Task: estimate the r²SCAN result for Hg3Mg3SeS5 (P31m) (remark: doubtful: it includes the strain energy of another functional's geometry).
Answer: formation energy -0.90 eV/atom

Task: estimate the SCAN result for a sheet of In3GaSe3S (remark: doubtful).
Answer: ionization energy 6.20 eV